Calculated properties

formula & symmetry & case & functional & calculated bandgap energy [eV] & experiment \\
\hline
Hf1 Te6 Ti2 Zr1 & Pm & - & PBEsol & 0.00 & - \\
In3 Ir1 Rh2 & - & (010) surface slab, parent-cubic {110} orientation, thickness of about 13 Å, with replacement of the outermost indium by zinc & HISS+SOC & 0.00 & - \\
Ba2WO3F4 & Cc & - & HSE06 & 5.21 & - \\
Al1 C2 P1 V4 & P$\bar{6}$m2 & (11$\bar{2}$0) face, 4.4 Å slab & HSE06 & 0.00 & - \\
Nb5WSn2 & P-4m2 & - & PBEsol & 0.00 & - \\
Rh1 Ti1 & Cmcm & - & HISS & 0.00 & Rh1 Ti1 (phase not stated): band gap = 0 eV (a metal, no gap) \\
B1 Ca2 F1 N2 & Pnma & (001) face, 9.9 Å slab & WC & 2.70 & - \\
Au1 Li1 S2 & C2/m & (010) face, 12.4 Å slab & HSE06 & 1.10 & - \\